Simulation summary

Crystal; Case; Method; Remark; Result
aqueous acid attack by H3O⁺ on cluster-modeled GaAs (Ga(OH)2(H2O)-AsH2) with hydrolytic Ga-As bond rupture; no further explicit waters, etchant at 1 mol/L, hydrolysis; ωB97M-V/SMD//B3LYP-D4; "this method missed its lab check; includes the metal's uptake of water; the metal may hold too few waters; with so few waters the separated reactants lie too high, so the etchant seems too reactive"; "Gibbs energy of the reactant complex relative to the separated reactants (25 °C) -63.5 kJ/mol; Gibbs energy of the first transition state relative to the separated reactants (H transfer, 25 °C) 15.6 kJ/mol; Gibbs energy of the intermediate relative to the separated reactants (with the bond whole and no new group other than water on the metal, 25 °C) -36.4 kJ/mol; Gibbs energy of the second transition state relative to the separated reactants (Ga-As breaks, 25 °C) -32.0 kJ/mol; Gibbs energy of the product complex relative to the separated reactants (25 °C) -33.8 kJ/mol"
aqueous cleavage of the Si-O bond of Si(OH)-O at a bridgehead of the cage Si(OSiH2O)3SiH (a cluster model of SiO2) by OH⁻; associative pathway, 3 additional explicit waters, etchant concentration 1 mol/L; PBE0-D3(BJ)/SMD//B3LYP-D4; this method missed its lab check; "Gibbs energy of the reactant complex relative to the separated reactants (25 °C) -15.7 kJ/mol; Gibbs energy of the first transition state relative to the separated reactants (Si-O forms and 2 H transfers, 25 °C) 49.1 kJ/mol; Gibbs energy of the intermediate relative to the separated reactants (adduct, 25 °C) 9.9 kJ/mol; Gibbs energy of the second transition state relative to the separated reactants (Si-O breaks, 25 °C) 27.2 kJ/mol; Gibbs energy of the product complex relative to the separated reactants (25 °C) -27.4 kJ/mol"
aqueous Ge–Ge bond scission in the Ge model cluster GeHF2–GeH3 by HF; associative pathway, 3 additional explicit waters, etchant concentration 1 mol/L; LC-ωPBE-D3(BJ)/SMD//B3LYP-D4; this method missed its lab check; "Gibbs energy of the reactant complex relative to the separated reactants (25 °C) 32.4 kJ/mol; Gibbs energy of the first intermediate relative to the separated reactants (adduct, 25 °C) 26.1 kJ/mol; Gibbs energy of the second intermediate relative to the separated reactants (with the bond broken and a new group on the center, 25 °C) 172.0 kJ/mol; Gibbs energy of the product complex relative to the separated reactants (25 °C) 22.0 kJ/mol"
cleavage of the Ge–Si bond by HF in water for the GeHF2-SiH3 cluster model of SiGe; adduct-free direct pathway, 1 M etchant, 3 added explicit waters; LC-ωPBE-D3(BJ)/SMD//B3LYP-D4; this method missed its lab check; "Gibbs energy of the reactant complex relative to the separated reactants (25 °C) 22.4 kJ/mol; Gibbs energy of the transition state relative to the separated reactants (Ge-F forms, Ge-Si breaks and 3 H transfers, 25 °C) 188.6 kJ/mol; Gibbs energy of the product complex relative to the separated reactants (25 °C) 4.9 kJ/mol"
aqueous cleavage of the Si-Si bond of SiH3-SiH3 (a cluster model of silicon) by water (helped by HF); adduct-free direct pathway, 1 M etchant, 3 added explicit waters; LC-ωPBE-D3(BJ)/SMD//B3LYP-D4; this method missed its lab check; "Gibbs energy of the reactant complex relative to the separated reactants (25 °C) 27.4 kJ/mol; Gibbs energy of the transition state relative to the separated reactants (Si-O forms, Si-Si breaks and 5 H transfers, 25 °C) 150.4 kJ/mol; Gibbs energy of the product complex relative to the separated reactants (25 °C) -37.3 kJ/mol"
aqueous hydrolysis of the Si-N bond of Si(NH2)3-NHSiH3 (Si3N4 cluster model) assisted by ethylenediamine (EDA); associative pathway, 3 additional explicit waters, etchant concentration 1 mol/L; ωB97M-V/C-PCM//B3LYP-D4; this method missed its lab check; "Gibbs energy of the reactant complex relative to the separated reactants (25 °C) 25.0 kJ/mol; Gibbs energy of the first transition state relative to the separated reactants (Si-O forms, 25 °C) 71.9 kJ/mol; Gibbs energy of the first intermediate relative to the separated reactants (adduct, 25 °C) 68.9 kJ/mol; Gibbs energy of the second transition state relative to the separated reactants (H transfer, 25 °C) 74.0 kJ/mol; Gibbs energy of the second intermediate relative to the separated reactants (adduct, 25 °C) 62.4 kJ/mol; Gibbs energy of the third transition state relative to the separated reactants (H transfer, 25 °C) 69.2 kJ/mol"
aqueous cleavage of the Si-O bond of Si(OH)-O at a corner of the prism Si6O9, on the edge between its two triangles, whose other corners bear H (a cluster model of SiO2) by OH⁻; associative pathway, 3 additional explicit waters, etchant concentration 1 mol/L; ωB97M-V/SMD//B3LYP-D4; this method missed its lab check; "Gibbs energy of the reactant complex relative to the separated reactants (25 °C) -30.2 kJ/mol; Gibbs energy of the first transition state relative to the separated reactants (Si-O forms and H transfer, 25 °C) 37.0 kJ/mol; Gibbs energy of the intermediate relative to the separated reactants (adduct, 25 °C) -12.3 kJ/mol; Gibbs energy of the second transition state relative to the separated reactants (Si-O breaks, 25 °C) 21.0 kJ/mol; Gibbs energy of the product complex relative to the separated reactants (25 °C) -33.4 kJ/mol"
Si-N bond breaking by H2O in the water-solvated Si(CH3)(NH2)2-NHSiH3 cluster model of SiCN; microsolvated by 3 additional waters, in pure water, associative channel; r2SCAN-D4/SMD//B3LYP-D4; this method missed its lab check; "Gibbs energy of the reactant complex relative to the separated reactants (25 °C) 6.8 kJ/mol; Gibbs energy of the first transition state relative to the separated reactants (Si-O forms, 25 °C) 65.7 kJ/mol; Gibbs energy of the first intermediate relative to the separated reactants (adduct, 25 °C) -7.7 kJ/mol; Gibbs energy of the second transition state relative to the separated reactants (H transfer, 25 °C) 26.7 kJ/mol; Gibbs energy of the second intermediate relative to the separated reactants (adduct, 25 °C) 19.2 kJ/mol; Gibbs energy of the third intermediate relative to the separated reactants (adduct, 25 °C) 8.6 kJ/mol"
the aqueous cleavage of the Si-O bond of Si(CH3)3-OSi(OH)3 (a cluster model of a silylated oxide or low-k film) by H3PO4; 3 further explicit waters, etchant at 1 mol/L, direct path with no adduct; LC-ωPBE-D3(BJ)/SMD//B3LYP-D4; this method missed its lab check; "Gibbs energy of the reactant complex relative to the separated reactants (25 °C) 15.5 kJ/mol; Gibbs energy of the transition state relative to the separated reactants (Si-O forms, Si-O breaks and H transfer, 25 °C) 106.0 kJ/mol; Gibbs energy of the product complex relative to the separated reactants (25 °C) 11.4 kJ/mol"
H3O⁺-mediated Si–C bond hydrolysis in Si(OSiH3)(OH)2–CH3 (low-k SiCOH cluster model) in aqueous solution; extra explicit H2O: 3, etchant: 1 mol/L, mechanism: dissociative; r2SCAN-D4/SMD//B3LYP-D4; "this method missed its lab check; probably too high, as the hydronium must stay beside the bond"; "Gibbs energy of the reactant complex relative to the separated reactants (25 °C) 24.2 kJ/mol; Gibbs energy of the first transition state relative to the separated reactants (Si-C breaks and H transfer, 25 °C) 160.3 kJ/mol; Gibbs energy of the intermediate relative to the separated reactants (with the bond broken and nothing in its place, 25 °C) 144.6 kJ/mol; Gibbs energy of the product complex relative to the separated reactants (25 °C) -53.1 kJ/mol"
aqueous cleavage of the Si-H bond of Si(OSiH3)3-H (a cluster model of silicon's native oxide) by water (helped by F⁻); associative pathway, 3 additional explicit waters, etchant concentration 1 mol/L; ωB97M-V/SMD//B3LYP-D4; this method missed its lab check; "Gibbs energy of the reactant complex relative to the separated reactants (25 °C) 40.6 kJ/mol; Gibbs energy of the first transition state relative to the separated reactants (Si-O forms and H transfer, 25 °C) 66.5 kJ/mol; Gibbs energy of the intermediate relative to the separated reactants (adduct, 25 °C) 59.7 kJ/mol; Gibbs energy of the second transition state relative to the separated reactants (Si-H breaks and H transfer, 25 °C) 92.2 kJ/mol; Gibbs energy of the product complex relative to the separated reactants (25 °C) -65.7 kJ/mol"
the aqueous oxidation of the Ge-Ge bond of GeH2(GeH3)-GeH3 (a cluster model of germanium) by peracetic acid with HF; 3 further explicit waters, etchant at 1 mol/L, its parts already together, one-step oxidation; PBE0-D3(BJ)/SMD//B3LYP-D4; this method missed its lab check; "Gibbs energy of the reactant complex relative to the separated reactants (25 °C) 21.7 kJ/mol; Gibbs energy of the transition state relative to the separated reactants (2 Ge-O bonds form, Ge-Ge breaks, O-O breaks and H transfer, 25 °C) 129.0 kJ/mol; Gibbs energy of the product complex relative to the separated reactants (25 °C) -324.1 kJ/mol"
the aqueous oxidation of the Si-Si bond of Si(SiH3)F2-SiH3 (a cluster model of silicon) by peracetic acid; 3 further explicit waters, etchant at 1 mol/L, multistep oxidation; ωB97M-V/SMD//B3LYP-D4; this method missed its lab check; "Gibbs energy of the reactant complex relative to the separated reactants (25 °C) 23.2 kJ/mol; Gibbs energy of the first transition state relative to the separated reactants (Si-O forms and H transfer, 25 °C) 35.6 kJ/mol; Gibbs energy of the intermediate relative to the separated reactants (adduct, 25 °C) 28.5 kJ/mol; Gibbs energy of the second transition state relative to the separated reactants (Si-O forms, Si-Si breaks and O-O breaks, 25 °C) 58.2 kJ/mol; Gibbs energy of the product complex relative to the separated reactants (25 °C) -535.2 kJ/mol"
aqueous cleavage of the Ti-N bond of Ti(NH2)3-NHTi(NH2)3 (a cluster model of a nitrogen-rich nitride of Ti) by water; hydrolysis in pure H₂O, 3 explicit waters in addition to the reactants; LC-ωPBE-D3(BJ)/SMD//B3LYP-D4; "this method missed its lab check; includes the metal's uptake of water; the metal may hold too few waters; forms with a further bridge, which can be much lower, were left out"; "Gibbs energy of the reactant complex relative to the separated reactants (25 °C) -367.0 kJ/mol; Gibbs energy of the transition state relative to the separated reactants (Ti-N breaks, 25 °C) -335.1 kJ/mol; Gibbs energy of the product complex relative to the separated reactants (25 °C) -401.2 kJ/mol"
aqueous acid attack by H3O⁺ on cluster-modeled SiO2 (SiF3-OSi(OH)3) with hydrolytic Si-O bond rupture; associative pathway, 3 additional explicit waters, etchant concentration 1 mol/L; r2SCAN-D4/SMD//B3LYP-D4; "this method missed its lab check; probably too high, as the hydronium must stay beside the bond"; "Gibbs energy of the reactant complex relative to the separated reactants (25 °C) 29.0 kJ/mol; Gibbs energy of the first transition state relative to the separated reactants (Si-O forms, 25 °C) 48.7 kJ/mol; Gibbs energy of the first intermediate relative to the separated reactants (adduct, 25 °C) 38.0 kJ/mol; Gibbs energy of the second transition state relative to the separated reactants (2 H transfers, 25 °C) 44.0 kJ/mol; Gibbs energy of the second intermediate relative to the separated reactants (adduct, 25 °C) 49.1 kJ/mol; Gibbs energy of the third transition state relative to the separated reactants (H transfer, 25 °C) 56.4 kJ/mol"
aqueous Si–N cleavage of the Si(NH2)3-NHSiH3 cluster model of SiN_x with water as the reactant and H3PO4 as the promoter; associative pathway, 3 additional explicit waters, etchant concentration 1 mol/L; r2SCAN-D4/SMD//B3LYP-D4; this method missed its lab check; "Gibbs energy of the reactant complex relative to the separated reactants (25 °C) -15.9 kJ/mol; Gibbs energy of the first transition state relative to the separated reactants (Si-O forms, 25 °C) 1.7 kJ/mol; Gibbs energy of the first intermediate relative to the separated reactants (adduct, 25 °C) -21.4 kJ/mol; Gibbs energy of the second intermediate relative to the separated reactants (adduct, 25 °C) -13.6 kJ/mol; Gibbs energy of the third intermediate relative to the separated reactants (adduct, 25 °C) -75.0 kJ/mol; Gibbs energy of the fourth intermediate relative to the separated reactants (adduct, 25 °C) -52.6 kJ/mol"